At the B3LYP-D4/C-PCM level, the fifth transition state in the aqueous cleavage of the Si-N bond of SiF3-NHSi(NH2)3 (a cluster model of silicon nitride) by HF with H3O⁺ (3 further explicit waters, etchant at 1 mol/L, its parts already together, associative path; at this point: Si-N breaks) shows a Si–N distance to the leaving group of 2.511 Å and an imaginary frequency magnitude of 55 cm-1.